First-principles data

Crystal; Space group; System; Method; Remark; Result; expt.
MoReS₄; #12; -; PBE+D3(BJ); -; volume per atom 17 Å3/atom; -
PbIBr (lead bromide iodide); -; isolated sheet; DFT-LDA; -; ionization potential (IP) 6.5 eV; -
SnGeSi₂O₈; #71; -; DFT (PBEsol); -; "unit-cell parameter a 5.751 Å; b-axis length 6.152 Å; c 6.313 Å"; -
Na3BiO4; Cmmm; N substituting for O (6-fold site), under -0.8% of biaxial strain in the (001) plane (on the ordered crystal's own axes), 12.5% N; DFT (PBEsol); -; "total spin moment ms of the cell 1 Bohr magnetons; maximum local spin moment 0.665 Bohr magnetons"; -
K (potassium metal); #229; (1 1 1) face, 16.6 Å thin film; DFT (PBE); -; surface energy per unit area 0.1 J m⁻²; K (bcc, Im-3m): mean surface energy 0.149 J/m²
BiSb₃Se₂Te₄; -; isolated sheet; HSEsol; -; E_vac − E_CBM 4.5 eV; -
YTh₃ (1 1 1); #221; 8.6 Å thin film; MACE-MPA-0 (machine-learned potential); -; surface energy per unit area 0.9 J m⁻²; -
BiSbSeTe₂; #12; isolated sheet, number of layers: 2; PBE+D3(BJ); -; E_vac − E_CBM 4.5 eV; -
Pt3PdGeSi3; Pm; -; DFT-LDA; -; average DOS within approximately ±0.4 eV of the Fermi level 0.269 states/eV per atom; -
TaN; P63/mmc; (10-10) surface, 5.1 Å film; DFT (PBEsol); -; E_vac − EF 3.7 eV; TaN (phase not stated): work function 4.3 eV (film, approximate, gate metal)
LiInTe₂ (lithium indium telluride); #123; neutral Te-site vacancy (next to 2 In and 4 Li), 32-atom cell, chemical potentials of the pure elements; DFT (PBEsol); -; formation enthalpy 0.0 eV; -
C; R-3m; neutral Li interstitial, 36-atom cell, from the pure elements; PET-OMat-S (machine-learned potential); doubtful: it includes the strain energy of another functional's geometry; formation enthalpy -0.6 eV; -
GeSi₃O₈; #81; -; LAK; -; "theoretical largest spacing between adjacent energy levels near the Fermi level 5.720 eV; theoretical energy separation between the highest filled and lowest empty states 5.720 eV"; -
FeB-type YNi (0 0 1); #62; 8.1 Å thin film; DFT (PBEsol); -; surface energy per unit area 1.5 J m⁻²; -
VN (vanadium mononitride); #186; (11-20) face, 5.9 Å thin film; DFT (PBE); -; ionization potential (IP) 4.4 eV; -
LaPt2GeSi; P4/nmm; -; DFT (PBE); -; "unit-cell parameter a 4.369 Å; c 10.06 Å; mass density 10.89 g/cm3; average nearest-neighbor distance 2.662 Å; shortest interatomic distance 2.459 Å"; -
MoS₂ (molybdenum(IV) sulfide); -; isolated sheet; HSE06@PBE; -; E_vac − E_CBM 3.9 eV; -
NaLiTaNbO₆; #5; neutral O-site vacancy (site 3 of 3), 30-atom cell, chemical potentials of the pure elements; DFT (PBEsol); doubtful: it includes the strain energy of another functional's geometry; formation enthalpy 5.8 eV; -
moganite (silicon dioxide); #15; (0 0 1) face, 13.7 Å thin film; r2SCAN meta-GGA; -; "average nearest-neighbor distance 1.585 Å; z_max − z_min of the slab's atomic positions 12.47 Å; shortest interatomic distance 1.528 Å"; -
Sr₂AgO₄ (0 0 1); #139; 12.5 Å thin film; DFT (PBE); doubtful; surface energy per unit area 0.7 J m⁻²; -
tetragonal BaFe2As2; I4/mmm; (101) surface, 3.8 Å film; DFT (PBE); doubtful; surface energy per unit area 1.1 J m⁻²; -
CoNiSi₄; #123; -; PET-OMat-S (machine-learned potential); -; compression modulus 151 GPa; -
Ga₃AlN₂P₂ (0 1 0); #8; 8.8 Å thin film; DFT-LDA; -; theoretical lowest direct bandgap 1.431 eV; -
zinc-blende cadmium(II) sulfide (1 1 0); -; 8.4 Å thin film; DFT (PBE); -; ionization potential (IP) 6.0 eV; CdS (phase not stated): ionisation energy 6.7 eV (single crystal, (110) face, 1x1 surface)